Compound; Symmetry; Case; Theory; Remark; Result
diamond cubic silicon; Fd-3m; interstitial Mg atom, charge +1, spin 1/2, about Td symmetry, nucleus: Si with 4 Si at 2.36 Å, 7.09 Å from the atom with the most spin, mean of 4 alike; r²SCAN on HSE06 geometries; "probably depends on the cell's size; sensitive to the k-mesh"; spin-up minus spin-down electron count in the atom's Voronoi cell 0.002 electrons
8 ML WS2 in the AbA BcB CaC AbA BcB CaC AbA BcB stacking arrangement; -; stacking order: bottom → top, anions: uppercase; optB86b-vdW; "not checked against measurements; this method probably binds layers somewhat too strongly"; interlayer E_bind (per interface) 25.17 meV/Å²
(101) surface of α-cristobalite SiO2 with 4.9 Q³ silanols per nm²; -; "reaction O-Sc(C5H5)2* + H2O → O-Sc(C5H5)(OH)* + CpH (co-reactant's ligand exchange; following O-H* + ScCp3 → O-Sc(C5H5)2* + CpH; the grafted Sc is bonded to one O and one OH of the surface), A_cell = 1.63 nm²"; HSE06-D3(BJ)//r²SCAN+rVV10 with a ωB97M-V cluster correction; not checked against measurements; "reaction energy from separated reactants to separated products 0.35 eV; net energy change for adsorption plus surface reaction, starting from separated reactants and excluding product desorption -0.45 eV; desorption energy E_des of the gaseous product 0.79 eV"
gas-phase dissociative electron attachment e⁻ + YEt2(OH) → YEt2⁻ (rearranged) + OH; -; -; r²SCAN-D4//ωB97X-D3(BJ); not checked against measurements; thermodynamic threshold (T = 0 K) 4.79 eV
polar o-HfO2 (011) (bulk Pmn2_1, free-standing slab, 5 cation layers); -; indexed on a 3.4 × 5.1 × 3.8 Å cell, with 2 × (O replaced by 2 F) on each face per 43 Å² cell, faces named by its polarization as cut; PBEsol on r²SCAN+rVV10 geometries; not checked against measurements; relative energy of the parent bulk polymorph, referenced to bulk monoclinic P21/c 115.1 meV per cation
interstitial N near the interface of amorphous Al2O3 on amorphous InGa3Zn2O8; -; 0.7 Å into the amorphous InGa3Zn2O8 from interface 2, bonded to 1 In + 2 O at charge +3, bonded to 1 Ga + 1 O + 2 Zn at charge -1; HSE06 hybrid DFT; "one site in one model; includes a wider rearrangement of the stack; not converged with the cell's size; this method missed its lab check"; "defect level (+3/+2) above E_V of a-InGa3Zn2O8 1.73 eV; E_C − E_t (+3/+2, a-InGa3Zn2O8) 1.13 eV; defect level (+3/+2) above E_V of a-Al2O3 1.35 eV; E_C − E_t (+3/+2, a-Al2O3) 4.09 eV"
gaseous AsH(NEtMe)2; -; name: bis(ethylmethylamino)arsine; ωB97M-V without VV10//ωB97X-D3(BJ); not checked against measurements; rotationally averaged electronic polarisability in the static limit 18.6 Å³
C2H6 on the (101) face of Al/Cu-terminated θ-CuAl2; -; -; rev-vdW-DF2; -; "C-H bond length of the adsorbed species 1.10 Å; C–C bond length in the adsorbate 1.53 Å"
hydroxylated hexagonal La2O3(0001) (rearranged, surface OH) with 6.7 HCl/nm² adsorbed; -; 1.20 nm² slab cell; HSE06//r²SCAN+rVV10; a rebuilt layer, which a real surface needn't reach; shift of the vacuum level from the unmodified surface, relative to the potential deep in the slab 2.03 eV
homogeneous gas reaction Ta(CH3)3Cl2 + SiHCl → Ta(SiHClCH3)(CH3)2Cl2 (bond insertion); -; -; CCSD(T)//ωB97X-D3(BJ); the same calculation in ωB97M-V missed its lab check on transition metals' reaction enthalpies; reaction enthalpy ΔH_r (298 K) -204.3 kJ mol⁻¹
clean Co(0001); -; adsorbed product of the step BH3 → BH2* + H*, adsorbate coverage of 1.19 per nm²; r²SCAN on r²SCAN+rVV10 geometries; the product may have lower forms; Φ (with adsorbate) 4.97 eV
amorphous 1:1:2 indium-gallium-zinc oxide; -; "Ga atom (bonded to 4 O and 1 H; to 4 O without the defect; 1.73 Å from the defect) at interstitial H (charge -1; as H on metal; nearest metals Zn at 1.6 Å, Ga at 1.7 Å, Ga at 3.5 Å, In at 3.5 Å and In at 3.6 Å)"; r2SCAN meta-GGA; "such values missed their lab check; a learned potential made the glass; usually not the lowest form at this charge"; "nuclear quadrupole coupling constant C_Q of ⁷¹Ga 9.8 MHz; η (EFG) 0.16"